Simulation summary

r2SCAN with spin–orbit coupling gives Sr2La3PaN6 in No. 12 a SOC-induced valence-band spin splitting of 0.00 meV, a coefficient α of the SOC-induced valence-band spin splitting of 0.00 eV Å, a CB spin splitting of 0.00 meV and a spin-splitting strength α in the conduction band of 0.00 eV Å. r2SCAN predicts that Fr2RuF6 in P-3m1 has an average Bader volume of Fr of 37.4 Å^3, an average Bader volume of Ru of 10.4 Å^3 and an average Bader volume of F of 15.5 Å^3.